DFT results

compound & system & theory & remark & ⁷¹Ga quadrupole coupling C_Q (eQV_zz/h) [MHz] & quadrupole asymmetry parameter η \\
\hline
InGaZnO$_{4}$ (amorphous, low density, 5.53 g/cm³) & Ga atom (bonded to 4 O; 3.59 Å from the defect) at interstitial H (charge -1; as H on metal; nearest metals Zn at 1.7 Å, In at 1.9 Å, Zn at 2.9 Å, In at 2.9 Å and In at 3.4 Å) & DFT-r2SCAN & such values missed their lab check; a learned potential made the glass; usually not the lowest form at this charge; the sign means little, as η is near 1 & 13.3 & 0.97 \\